- Ru6Ge2Si in P-6, same cell size and shape as Pd6Ge2Si: PBEsol near-Fermi-level density of states (DOS, window half-width ≈ 0.2 eV) 1.503 states/eV per atom
- Sc6Al2CN in Fm-3m, uniaxial strain ε = -2.4% along [111]: MS1 near-Fermi-level density of states (DOS, window half-width ≈ 0.2 eV) 0.316 states/eV per atom, energy relative to the unstrained structure 7.342 meV/atom, uniaxial normal stress (compression negative) -5.181 GPa